First-principles data

When CaVAsO6 (space group P312, #149) is calculated with HSE06, the calculated band gap is 3.1 eV.
When IrPd3 (space group Pm-3m, #221) is calculated with MS2, the calculated band gap is 0.0 eV.
When Rh3IrAl4 (space group P4/mmm, #123) (at 2.5 GPa) is calculated with HSE06, the calculated band gap is 0.0 eV.
When BaCoSe2O8 (space group R-3, #148) (magnetic ordering: 120° spiral) is calculated with HSE06, the calculated band gap is 4.0 eV.
We ran HSEsol on D022 VAl3 (space group I4/mmm) (+2.4% shear strain between [100] and [001]) and found that its calculated band gap is 0.0 eV.
We ran r2SCAN+rVV10 on Ni4SnSb (space group P4mm) and found that its calculated band gap is 0.0 eV.
We ran PBEsol on VPd5Te (space group P4/mmm, #123) and found that its calculated band gap is 0.0 eV.
When GdAuOSe (space group P4/nmm, #129) is calculated with r2SCANh, the calculated band gap is 1.3 eV.
We ran HSE06@PBE on silicon(IV) oxide (space group C2, #5) and found that its calculated band gap is 7.5 eV. As measured, SiO2 (phase not stated) has a band gap of 8.8 eV.
We ran PBEsol on MnPt6Zn (space group P4/mmm, #123) and found that its calculated band gap is 0.0 eV.
We ran HSE06 on Ta5Al (space group C2/m, #12) (at 6 GPa) and found that its calculated band gap is 0.0 eV.
We ran PBEsol+DMFT on FeIr4 (space group C2/m, #12) and found that its calculated band gap is 0.0 eV.
When Ti3Pd3Ge2Si (space group Imm2, #44) is calculated with HSE06, the calculated band gap is 1.0 eV.
When TlCrO2Cl2 (space group Pmm2) (spins alternating (001) planes) is calculated with r2SCAN+rVV10, the calculated band gap is 1.2 eV.
When Hf3Rh2PdAl3 (space group P-62m, #189) is calculated with mBEEF, the calculated band gap is 0.0 eV.
When NiAg2CuIn2 (space group P3m1, #156) (-1.5% (0001) biaxial strain) is calculated with LDA, the calculated band gap is 0.0 eV.